Computed values

DFT (r2SCAN) predicts that In₂PtYb (Cmcm) has a Fermi-level DOS projected onto Yb 5d orbitals (per eV per Yb atom) of 0.38, a Fermi-level DOS projected onto Yb 4f orbitals (per eV per Yb atom) of 1.43, a Fermi-level DOS projected onto Pt 5d orbitals (per eV per Pt atom) of 0.19, a Fermi-level DOS projected onto In 5s orbitals (per eV per In atom) of 0.045 and a Fermi-level DOS projected onto In 5p orbitals (per eV per In atom) of 0.40.
DFT (r2SCAN) predicts that Rh₃S₄V (P4̄3m) has a Fermi-level DOS projected onto Rh 4d orbitals (per eV per Rh atom) of 0.49, a Fermi-level DOS projected onto V 3d orbitals (per eV per V atom) of 0.41 and a Fermi-level DOS projected onto S 3p orbitals (per eV per S atom) of 0.15.
DFT (r2SCAN) gives AlGaRu₂ (P4/mmm) a Fermi-level DOS projected onto Ru 4d orbitals (per eV per Ru atom) of 1.41, a Fermi-level DOS projected onto Ga 4s orbitals (per eV per Ga atom) of 0.010, a Fermi-level DOS projected onto Ga 4p orbitals (per eV per Ga atom) of 0.14 and a Fermi-level DOS projected onto Al 3p orbitals (per eV per Al atom) of 0.13.
r2SCAN+U predicts that AgF₆Ni₃O₂ (P3̄m1) has a Fermi-level DOS projected onto Ag 4d orbitals (per eV per Ag atom) of 1.03, a Fermi-level DOS projected onto Ni 3d orbitals (per eV per Ni atom) of 0.15, a Fermi-level DOS projected onto O 2p orbitals (per eV per O atom) of 0.22 and a Fermi-level DOS projected onto F 2p orbitals (per eV per F atom) of 0.11.
DFT (r2SCAN) gives Ca₂Ga₆Ru (P3̄m1) a Fermi-level DOS projected onto Ca 3d orbitals (per eV per Ca atom) of 0.15, a Fermi-level DOS projected onto Ru 4d orbitals (per eV per Ru atom) of 0.69, a Fermi-level DOS projected onto Ga 4s orbitals (per eV per Ga atom) of 0.029 and a Fermi-level DOS projected onto Ga 4p orbitals (per eV per Ga atom) of 0.24.
DFT (r2SCAN) predicts that Sc2MgPt4Zn (R-3m) has a Fermi-level DOS projected onto Sc 3d orbitals (per eV per Sc atom) of 0.54, a Fermi-level DOS projected onto Pt 5d orbitals (per eV per Pt atom) of 0.27 and a Fermi-level DOS projected onto Zn 3d orbitals (per eV per Zn atom) of 0.006.
r2SCAN+U+rVV10 gives Ag2MnBr6 (Pnnm) a Fermi-level DOS projected onto Ag 4d orbitals (per eV per Ag atom) of 0.56, a Fermi-level DOS projected onto Mn 3d orbitals (per eV per Mn atom) of 0.35 and a Fermi-level DOS projected onto Br 4p orbitals (per eV per Br atom) of 0.66.
DFT (r2SCAN) gives AlMn₂Mo (P4/mmm) a Fermi-level DOS projected onto Mn 3d orbitals (per eV per Mn atom) of 0.46, a Fermi-level DOS projected onto Mo 4d orbitals (per eV per Mo atom) of 1.04 and a Fermi-level DOS projected onto Al 3p orbitals (per eV per Al atom) of 0.17.
r2SCAN+rVV10 gives As₃Bi₂Sn (I4/mmm) a Fermi-level DOS projected onto Sn 5s orbitals (per eV per Sn atom) of 0.27, a Fermi-level DOS projected onto Sn 5p orbitals (per eV per Sn atom) of 0.20, a Fermi-level DOS projected onto Bi 6s orbitals (per eV per Bi atom) of 0.033, a Fermi-level DOS projected onto Bi 6p orbitals (per eV per Bi atom) of 0.23, a Fermi-level DOS projected onto As 4s orbitals (per eV per As atom) of 0.025 and a Fermi-level DOS projected onto As 4p orbitals (per eV per As atom) of 0.39.
DFT (r2SCAN) gives GaInPdSr (R3m) a Fermi-level DOS projected onto Sr 4d orbitals (per eV per Sr atom) of 0.54, a Fermi-level DOS projected onto Pd 4d orbitals (per eV per Pd atom) of 0.28, a Fermi-level DOS projected onto In 5s orbitals (per eV per In atom) of 0.049, a Fermi-level DOS projected onto In 5p orbitals (per eV per In atom) of 0.52, a Fermi-level DOS projected onto Ga 4s orbitals (per eV per Ga atom) of 0.079 and a Fermi-level DOS projected onto Ga 4p orbitals (per eV per Ga atom) of 0.58.
DFT (r2SCAN) predicts that Ta₆V₇ (R3̄m) has a Fermi-level DOS projected onto Ta 5d orbitals (per eV per Ta atom) of 0.77 and a Fermi-level DOS projected onto V 3d orbitals (per eV per V atom) of 0.94.
DFT (r2SCAN) predicts that HfInMn₄ (F4̄3m) has a Fermi-level DOS projected onto Hf 5d orbitals (per eV per Hf atom) of 0.92, a Fermi-level DOS projected onto Mn 3d orbitals (per eV per Mn atom) of 0.66, a Fermi-level DOS projected onto In 5s orbitals (per eV per In atom) of 0.036 and a Fermi-level DOS projected onto In 5p orbitals (per eV per In atom) of 0.26.
r2SCAN+rVV10 predicts that IrTe₄Y₅ (I4/mmm) has a Fermi-level DOS projected onto Y 4d orbitals (per eV per Y atom) of 0.75, a Fermi-level DOS projected onto Ir 5d orbitals (per eV per Ir atom) of 0.30, a Fermi-level DOS projected onto Te 5s orbitals (per eV per Te atom) of 0.005 and a Fermi-level DOS projected onto Te 5p orbitals (per eV per Te atom) of 0.085.
DFT (r2SCAN) predicts that B₄La₂Ni₅ (C2/m) has a Fermi-level DOS projected onto La 5d orbitals (per eV per La atom) of 0.44, a Fermi-level DOS projected onto La 4f orbitals (per eV per La atom) of 0.063, a Fermi-level DOS projected onto Ni 3d orbitals (per eV per Ni atom) of 0.44 and a Fermi-level DOS projected onto B 2p orbitals (per eV per B atom) of 0.22.
DFT (r2SCAN) gives Ge₆Mn₇Y₄ (Im3̄m) a Fermi-level DOS projected onto Y 4d orbitals (per eV per Y atom) of 0.50, a Fermi-level DOS projected onto Mn 3d orbitals (per eV per Mn atom) of 0.69, a Fermi-level DOS projected onto Ge 4s orbitals (per eV per Ge atom) of 0.032 and a Fermi-level DOS projected onto Ge 4p orbitals (per eV per Ge atom) of 0.13.
DFT (r2SCAN) gives AlY₄ (I4/m) a Fermi-level DOS projected onto Y 4d orbitals (per eV per Y atom) of 0.75 and a Fermi-level DOS projected onto Al 3p orbitals (per eV per Al atom) of 0.33.
DFT (r2SCAN) gives Pd₃Pt₂Sr₈ (Cmmm) a Fermi-level DOS projected onto Sr 4d orbitals (per eV per Sr atom) of 0.15, a Fermi-level DOS projected onto Pd 4d orbitals (per eV per Pd atom) of 0.027 and a Fermi-level DOS projected onto Pt 5d orbitals (per eV per Pt atom) of 0.027.
DFT (r2SCAN) gives Mo₆Nb₅W (Immm) a Fermi-level DOS projected onto Nb 4d orbitals (per eV per Nb atom) of 0.34, a Fermi-level DOS projected onto W 5d orbitals (per eV per W atom) of 0.30 and a Fermi-level DOS projected onto Mo 4d orbitals (per eV per Mo atom) of 0.51.
DFT (r2SCAN) predicts that Sr2InN2 (Cmce) has a Fermi-level DOS projected onto Sr 4d orbitals (per eV per Sr atom) of 0.14, a Fermi-level DOS projected onto In 5s orbitals (per eV per In atom) of 0.058, a Fermi-level DOS projected onto In 5p orbitals (per eV per In atom) of 0.28 and a Fermi-level DOS projected onto N 2p orbitals (per eV per N atom) of 0.60.
DFT (r2SCAN) predicts that Pd6Al5 (Immm) has a Fermi-level DOS projected onto Pd 4d orbitals (per eV per Pd atom) of 0.22 and a Fermi-level DOS projected onto Al 3p orbitals (per eV per Al atom) of 0.32.
DFT (r2SCAN) gives AuCo₂Th₂ (Cmmm) a Fermi-level DOS projected onto Th 6d orbitals (per eV per Th atom) of 0.71, a Fermi-level DOS projected onto Th 5f orbitals (per eV per Th atom) of 0.22, a Fermi-level DOS projected onto Co 3d orbitals (per eV per Co atom) of 0.88 and a Fermi-level DOS projected onto Au 5d orbitals (per eV per Au atom) of 0.078.
DFT (r2SCAN) gives Ag₃GaGe₄Sr₂ (P4̄m2) a Fermi-level DOS projected onto Sr 4d orbitals (per eV per Sr atom) of 0.25, a Fermi-level DOS projected onto Ag 4d orbitals (per eV per Ag atom) of 0.085, a Fermi-level DOS projected onto Ga 4s orbitals (per eV per Ga atom) of 0.075, a Fermi-level DOS projected onto Ga 4p orbitals (per eV per Ga atom) of 0.089, a Fermi-level DOS projected onto Ge 4s orbitals (per eV per Ge atom) of 0.039 and a Fermi-level DOS projected onto Ge 4p orbitals (per eV per Ge atom) of 0.43.
DFT (r2SCAN) gives CCo₂PY (Cmcm) a Fermi-level DOS projected onto Y 4d orbitals (per eV per Y atom) of 0.42, a Fermi-level DOS projected onto Co 3d orbitals (per eV per Co atom) of 0.82, a Fermi-level DOS projected onto C 2p orbitals (per eV per C atom) of 0.34 and a Fermi-level DOS projected onto P 3p orbitals (per eV per P atom) of 0.18.
DFT (r2SCAN) gives CaRu2Ga2B (P4/mmm) a Fermi-level DOS projected onto Ca 3d orbitals (per eV per Ca atom) of 0.22, a Fermi-level DOS projected onto Ru 4d orbitals (per eV per Ru atom) of 0.47, a Fermi-level DOS projected onto Ga 4s orbitals (per eV per Ga atom) of 0.025, a Fermi-level DOS projected onto Ga 4p orbitals (per eV per Ga atom) of 0.28 and a Fermi-level DOS projected onto B 2p orbitals (per eV per B atom) of 0.13.